## Mo (space group Im$\bar{3}$m, #229), Al replacing Mo at the peak of the γ-surface path for a 1/2[11$\bar{1}$] displacement on (112)
RPBE on r2SCAN geometries results
remark: not checked against measurements
segregation energy at the site closest to the fault plane (negative = bound): -0.363 eV

## H-transfer step from adsorbed CH$_{3}$NH$_{2}$ to the Rh(111) surface, CH$_{3}$NH$_{2}$* → CH$_{2}$NH$_{2}$* + H*
harmonic transition-state theory on r2SCAN+rVV10//rev-vdW-DF2 results
remark: the same calculation in rev-vdW-DF2 missed its lab check on barriers; the slab's lower magnetic state isn't used
lg(k$_{fwd}$/s⁻¹) at 200 °C: 6.1
lg(k$_{fwd}$/s⁻¹) at 300 °C: 7.2
lg(k$_{fwd}$/s⁻¹) at 400 °C: 7.9
log10 k$_{b}$ (s⁻¹ per site, unit coverages) at 300 °C: 5.3
log10 of the probability of reaction per surface impingement from the gas at 300 °C: 0.0

## reaction WF$_{2}$(OH)(g) + e⁻ → WF(OH)(g) + F⁻(g)
B2GP-PLYP-D3(BJ)//ωB97X-D3(BJ) results
remark: not checked against measurements; a ground state's spin is unsure
thermochemical threshold at 0 K: 1.91 eV

## gaseous BBr3(CO), name: tribromo(carbonyl)boron
PBE0-D3(BJ)//ωB97X-D3(BJ) results
remark: not checked against measurements
ionisation energy (vertical): 9.84 eV
adiabatic ionisation energy: 9.67 eV
vertical first electron affinity: 0.84 eV
adiabatic electron affinity: 1.92 eV
vertical detachment energy (VDE) of the anion: 3.18 eV

## W(CH$_{3}$)$_{2}$* fragmentation step giving W(CH$_{3}$)* + CH$_{3}$* on an W(110) slab
optB88-vdW//rev-vdW-DF2 results
remark: this method puts whole depositions too far uphill
reaction energy relative to isolated adsorbed species, without coadsorbate interactions: 0.28 eV

## Ru(0001), with a quarter layer of O in hcp hollows (2×2), C atom (bonded to 2 C, and to 2 Ru of the surface; one of 2 alike) of intact adsorbed 3-hexyne, coverage 0.99 per nm²
r2SCAN ΔSCF on r2SCAN+rVV10 geometries results
remark: not checked against measurements
core-level C 1s binding-energy shift (relative to C bonded to 2 C in gaseous hexyne, after adding the adsorbate-free surface's work function): -1.05 eV
initial-state part of the C 1s shift (relative to C bonded to 2 C in gaseous hexyne, after adding the adsorbate-free surface's work function): 2.46 eV
final-state (screening) part of the C 1s shift (relative to C bonded to 2 C in gaseous hexyne, after adding the adsorbate-free surface's work function): -3.51 eV

## Ir(111), with a quarter layer of O in fcc hollows (2×2), Cl atom (bonded to Al, and to Ir of the surface) of intact adsorbed AlMe2Cl, coverage 0.98 per nm²
r2SCAN+rVV10 results
remark: at best metastable, as a reacted form is lower
bond length d(Cl-Al): 2.35 Å
adsorbate–substrate bond distance d(Cl–Ir): 2.42 Å
vertical distance above the highest heavy atom of the adsorbate-free surface: 1.2 Å

## TiI3 adsorbed on Al-terminated γ-TiAl(110)
detailed balance with unit sticking on RPBE//rev-vdW-DF2 results
remark: the same calculation in rev-vdW-DF2 missed its lab check on binding energies
log10 of the desorption rate constant in s⁻¹ at 200 °C: -1.2
log10 of the desorption rate constant in s⁻¹ at 300 °C: 2.1
log10 of the desorption rate constant in s⁻¹ at 400 °C: 4.4

## SiO$_{2}$/Si(001) interface, O atom (bonded to 2 Si at 1.62 to 1.64 Å with an angle of 118°; 2.7 Å from the defect's centre; 4.8 Å into the amorphous SiO2 from the interface) at an O vacancy (charge 0; 3.1 Å into the amorphous SiO2 from the interface) in a stack
r2SCAN ΔSCF on HSE06 geometries results
remark: atoms' shifts narrowly missed their lab check; one small model of the interface
O 1s chemical shift relative to the same atom in the absence of the defect: -0.37 eV

## alpha-quartz SiO$_{2}$(0001) bearing 9.7 geminal silanol groups per square nanometer, Cl atom (in Cl3Hf; bonded to Hf; one of 3 alike) of the adsorbed product of the step O-H* + HfCl4 → O-HfCl3* + HCl, coverage 0.70 per nm²
PBEsol ΔSCF on r2SCAN+rVV10 geometries results
remark: its lab check passed, but had no case like this; the product may have lower forms
Cl 2p3/2 core-electron binding energy (CEBE) from the adsorbate-free substrate's vacuum level on a scale anchored to one measured line: 204.81 eV

## slab of Si(111) whose top-layer atoms are each capped with one H, etch step (*Si)SiF3 + HCl(g) → *SiH + SiClF3(g) (HCl breaking the last Si-Si back bond), 1.15 nm² cell
HSE06-D3(BJ)//r2SCAN+rVV10 results
remark: its k-points omit Γ, so the gap may be too wide
calculated initial thin-slab band gap including surface states: 1.85 eV
vacuum-aligned HOMO level of the starting slab: -5.75 eV
energy of the lowest unoccupied state of the initial slab, referenced to vacuum: -3.90 eV
calculated thin-slab band gap including surface states at the transition state: 1.85 eV
calculated E$_{g}$ (thin slab with surface states, after the step, any gaseous product desorbed): 1.85 eV
highest occupied energy level of the slab relative to vacuum after the reaction step and removal of any gaseous product: -5.30 eV

## second transition state in the aqueous cleavage of the Si-O bond of Si(OH)3-OGe(OH)3 (a cluster model of SiGe's oxide) by H3PO4, 3 further explicit waters, etchant at 1 mol/L, associative path; at this point: Si-O breaks and H transfer
ωB97M-V/SMD//B3LYP-D4 results
Si-O WBO (bond to leaving group): 0.41
IAO atomic charge at the Si centre: 1.88 e
charge of the departing O atom in the intrinsic atomic orbital basis: -0.87 e

## silicon-rich hydrogenated amorphous silicon nitride (SiN:H) with 13% H (modelled as Si52N56H16), reaction Si-Si + H2O → Si-OH + H-Si of one molecule with one Si-Si bond, at one 2.58 Å bond picked as typical, with the attacked Si bonded to 3 N and 1 Si, and the leaving Si to 3 N and 1 Si at angles of 100°, 117° and 123° to the bond, with the molecule beside it, before it reacts
r2SCAN+rVV10 results
remark: the glass is a bond-switching model
internuclear distance r(Si–Si), attacked atom to leaving atom: 2.54 Å
distance of the molecule's oxygen atom from the attacked silicon atom: 2.82 Å
interatomic distance between the reacting molecule's O and the migrating H: 0.99 Å
Si(leaving)–H(transferred) distance: 3.43 Å

## non-crystalline In-Zn oxide of metal composition In:Zn = 1:5, O atom (neighbours Zn at 1.92 Å (which has 4 O), Zn at 1.99 Å (4 O), Zn at 2.01 Å (4 O), In at 2.21 Å (5 O); 2.47 Å from the defect) at interstitial H (charge 0; as H on metal; nearest metals Zn at 1.7 Å, Zn at 1.8 Å, Zn at 2.9 Å, Zn at 3.2 Å and Zn at 3.2 Å)
HSE06 on r2SCAN geometries results
remark: a learned potential made the glass; this form is never the stable one in HSE06
isotropic hyperfine interaction constant of the ¹⁷O nucleus: -30.0 MHz
¹⁷O hyperfine coupling A$_{xx}$ (smallest-magnitude principal value): -13.3 MHz
intermediate-magnitude principal component of the oxygen-17 hyperfine interaction: -13.5 MHz
oxygen-17 principal hyperfine parameter A of largest magnitude: -63.3 MHz

## CF$_{4}$ on an a-Si$_{3}$N$_{4}$ slab with 4.3 NH$_{2}$ and 4.3 NH per nm², coverage 0.86 per nm², intact
r2SCAN+rVV10 results
remark: one small patch, and a learned potential made the glass; the surface is metastable, as it has a lower form
surface deformation energy: -0.01 eV
deformation energy of the adsorbate: 0.01 eV
ΔE$_{int}$ of the deformed adsorbate and slab: -0.31 eV
ΔE$_{c}$,nl on adsorption (nonlocal dispersion term): -0.22 eV
ΔZPE of adsorption: 0.02 eV
highest harmonic ν̃ of the adsorbate: 1262 1/cm

## polar orthorhombic (Pca21) Hf0.5Zr0.5O2 with Sr on 3.12% of the cation sites and compensating vacancies on 1.56% of the O sites, (001) film at -3% biaxial strain, one quasi-random Zr16Hf15SrO63 cell, single domain, axis 1 the long one and 3 along the polarization as counted from fluorite
r2SCAN+rVV10 results
remark: not checked against measurements; functionals disagree widely
e33 piezoelectric coefficient: -0.69 C/m²

## 4H-SiC with SiO$_{2}$ films on its polar faces, Si atom (bonded to 1 H at 1.48 Å and 3 C at 1.84 to 1.88 Å; bonded to the added H; 0.9 Å into the 4H-SiC from the interface at the Si face (0001) of 4H-SiC) at interstitial H (charge +1; 0.6 Å into the amorphous SiO2 from the interface at the Si face (0001) of 4H-SiC) in a stack
r2SCAN ΔSCF on HSE06 geometries results
remark: atoms' shifts narrowly missed their lab check; one small model of the interface; the frozen core made Si's shifts 12% too large in test molecules
E$_{B}$(Si 2p) − ⟨E$_{B}$⟩(Si 2p inside defect-free 4H-SiC): 0.43 eV

## perovskite SrTiO3, (001) film clamped to the lattice of SrVO3, space group I4cm
PBEsol results
remark: not checked against measurements
lowest zone-center optical phonon frequency of the 20-atom cell without LO-TO splitting: 92 1/cm
ω$_{max}$(Γ) (optical modes, 20-atom cell, no LO-TO splitting): 837 1/cm

## wurtzite GaN with Mg on 25% of the cation sites and Nb on 12.5% of the cation sites, stress-free, one quasi-random Ga30Mg12Nb6N48 cell, uniform polarization reversal through the layered hexagonal structure
PBEsol results
remark: the same calculation in r2SCAN+rVV10 missed its lab check; real films switch at far lower fields
E$_{c}$,int from the path's maximum slope, forward direction: 20.2 MV/cm
E$_{c}$,int from the path's maximum slope, backward direction: 19.7 MV/cm

## unsupported 8-cation-layer (011) slab cleaved from ferroelectric o-HfO$_{2}$ (Pca21), polar axis c, 1×2 cell, with 3 × (OH⁻ added on the positive face and H⁺ added on the negative face) per 74 Å² cell
r2SCAN+rVV10 results
remark: not checked against measurements; it may have no barrier to the lower form; only metastable
average metal–oxygen bond distance for O bonded to 2 cations at the positively poled surface: 1.97 Å
⟨q$_{Bader}$⟩ of O_2c at the positive polar surface: -1.26 e
average metal–oxygen bond distance for O bonded to 3 cations at the positively poled surface: 2.10 Å
⟨q$_{Bader}$⟩ of O_3c at the positive polar surface: -1.29 e
average cation–OH bond length for 1-fold coordinated OH on the positive polar surface: 1.94 Å
mean atoms-in-molecules (AIM) charge of OH linked to 1 cation on the positively poled face: -0.63 e

## LiNbO3-type LiTaO$_{3}$, Si$_{O}$ defect
r2SCAN with HSE06 band edges results
remark: a further charge may be stable
max. stable charge state q: 6 e
lowest stable defect charge state: -2 e

## bare C54-TiSi2(001), reaction [C4H10O3P]* + Ru(tmm)(CO)3 → [C4H10O3P]Ru(tmm)(CO)2* + CO (Ru(tmm)(CO)3 = tricarbonyl(trimethylenemethane)ruthenium) at a full inhibitor layer of butylphosphonic acid (bound by BuPO3H2 → PC4H10O3* + H*; 3.8 per nm²), less one molecule per cell,, 1.57 nm² cell
r2SCAN+rVV10 results
remark: an unconfirmed saddle; the slab has a lower form
transition-state Ru–O distance (reacting atoms): 2.72 Å
transition-state Ru–C distance (reacting atoms): 2.84 Å

## amorphous Ga-Zn oxide (Ga:Zn = 5:1), Ga atom (bonded to 4 O at 1.85 to 1.97 Å) (the higher in coupling of 2 such), defect-free, quenched sample 2
LAK on r2SCAN geometries results
remark: such values missed their lab check; a learned potential made the glass
⁷¹Ga quadrupolar coupling constant C_Q: 22.6 MHz

## amorphous In-Ga-Zn oxide (In:Ga:Zn = 4:2:3), O atom (bonded to 3 In; 3.84 Å from the defect) at an O vacancy (charge 0; the missing O was bonded to 3 In; nearest metals In at 1.6 Å, In at 2.0 Å, In at 2.2 Å, Ga at 3.0 Å and Zn at 3.2 Å)
HSE06 on r2SCAN geometries results
remark: such values missed their lab check; a learned potential made the glass
¹⁷O C_Q: 6.36 MHz

## non-crystalline InGaZnO$_{4}$, O atom (bonded to 2 In and 2 Zn; 3.12 Å from the defect) at interstitial H (charge -1; as H on metal; nearest metals In at 1.8 Å, Zn at 2.0 Å, Ga at 2.9 Å, Ga at 3.0 Å and Ga at 3.2 Å)
r2SCAN results
remark: not checked against measurements; a learned potential made the glass; usually not the lowest form at this charge; includes a lasting rearrangement of the glass; without the cell's charged background, about 0.2 eV higher per unit of positive charge; with the core hole its sign may differ
ΔE$_{B}$(O 1s, initial state) with respect to the pristine-film O average: -0.53 eV
ΔE$_{B}$(O 1s, initial state) with respect to the same site in the defect-free cell: -0.01 eV

## wurtzite AlN (space group P6$_{3}$mc, #186), (Ti$_{Al}$ + H$_{i}$) complex, charge 0, Cs symmetry, local vibrational mode: the 2nd highest of 3
r2SCAN results
wave number within the harmonic approximation: 1457 1/cm
harmonic wavenumber with deuterium substituted for the hydrogen atom of the defect: 1053 1/cm

## tetragonal (P4mm) KNbO$_{3}$(001) sandwiched between LaO-terminated LaNiO$_{3}$(001) electrodes under short-circuit conditions, 17 cation planes thick, ending in NbO2, cubic perovskite LaNiO3 strained to fit the film, abrupt single-domain model, at the interface that the polarization points toward
r2SCAN+rVV10 results
remark: not checked against measurements
distance along the interface normal from the film's last cations to the 1st electrode layer: 2.12 Å
vertical buckling in the electrode's terminating layer at the interface: 0.26 Å
Bader charge summed over the near half of the electrode, per interface area: 0.88 e/nm²
avg. Bader charge, outermost film O: -1.30 e
maximum height of the film's O atoms above its outermost cation plane: 0.17 Å

## non-crystalline In-Zn oxide of metal composition In:Zn = 5:1, O atom (of a hydroxyl; neighbours Zn at 2.03 Å (which has 5 O), In at 2.15 Å (5 O), In at 2.30 Å (6 O); H at 0.966 Å; 0.97 Å from the defect) at an O vacancy holding two H (charge +2; as one H on metal and a hydroxyl; the missing O was bonded to 4 In and 1 Zn; nearest metals Zn at 2.0 Å, In at 2.3 Å, In at 2.6 Å, In at 2.7 Å and In at 2.8 Å)
LAK ΔSCF on r2SCAN geometries results
remark: a learned potential made the glass; without the cell's charged background, about 0.2 eV higher per unit of positive charge
XPS chemical shift ΔE$_{b}$ of the O 1s level relative to its mean in the defect-free film: 1.98 eV

## gas-phase reaction BiH2(tBu) → BiH2 + tBu
ωB97M-V//PBE0-D3(BJ) results
remark: not checked against measurements
bond dissociation enthalpy at 298 K: 169.7 kJ/mol
G(products) − G(reactants) at 298 K and 1 bar: 116 kJ/mol
G(products) − G(reactants) at 500 K and 1 bar: 80 kJ/mol
G(products) − G(reactants) at 700 K and 1 bar: 46 kJ/mol

## non-crystalline Ga-Zn oxide of metal composition Ga:Zn = 2:1, Ga atom (bonded to 4 O at 1.81 to 1.90 Å) (the lower in coupling of 2 such), defect-free, quenched sample 1
HSE06 on r2SCAN geometries results
remark: such values missed their lab check; a learned potential made the glass
⁷¹Ga quadrupolar coupling constant C_Q: 15.5 MHz

## sinoite (Si$_{2}$ON$_{2}$), Mn$_{Si}$ defect
DD-RSH-CAM results
remark: this charge state isn't settled
shortest Mn–O bond length, q = -1: 1.80 Å
manganese displacement from the lattice site in the -1 charge state: 0.21 Å
shortest Mn–O bond length, q = -2: 1.92 Å
manganese displacement from the lattice site in the -2 charge state: 0.20 Å
shortest Mn–N bond length, q = -4: 2.07 Å
manganese displacement from the lattice site in the -4 charge state: 0.53 Å

## Co (space group P6$_{3}$/mmc, #194), (0001) cleavage through a layer of substitutional Ag on Co sites, 4.78 Ag per nm² or 1 per 4 primitive cells of the plane, neutral cell, cut between atomic planes 1.98 Å apart, with Ag in the crystal before cleaving
PBEsol results
Ag Bader charge: -0.32 e
nearest Ag–Co separation: 2.457 Å
magnetic moment on the Ag atom: 0.13 Bohr magnetons
sheet-normal dilatation: 0.17 Å